Within r²SCAN+SOC, Hf7ZrO16 (P1) is found to have a valence-band spin-splitting energy of 1 meV, a valence-band spin-splitting strength α_v of 0.06 eV Å and an energy separation of the spin-split conduction bands of 59 meV.
Sc5NiRu4 (P4/mmm) was studied in DFT (r2SCAN), where its ω_p equals 5.54 eV, its Fermi velocity v_F (rms) equals 6.00 ×10⁵ m/s, its ρλ equals 10.4 ×10⁻¹⁶ Ω m², its plasma frequency along the direction where it is lowest equals 5.51 eV, its ω_p,max equals 5.59 eV and its resistivity scaling figure of merit ρλ for the best axis equals 10.4 ×10⁻¹⁶ Ω m².